Simulation summary

HISS run on O vacancy with 2 N in place of 2 O beside it near the interface of amorphous HfO2 on amorphous In2O3, 1.3 Å from interface 1 on the amorphous In2O3 side (remark: one site in one model; the glass itself may hold the carrier; the defect moves or rebonds away from this site; an unsure charge correction; the same calculation in HSE06 missed its lab check) finished: +5/+2 CTL referenced to the VBM of amorphous In2O3 = 2.58 eV